Simulation summary

r²SCAN with semicore states run on non-crystalline InGaZnO4, O atom (bonded to 1 In and 3 Zn at 1.96 to 2.17 Å), defect-free, quenched sample 6 (remark: such values missed their lab check; a learned potential made the glass) finished: nuclear quadrupole coupling constant C_Q of ¹⁷O = -1.27 MHz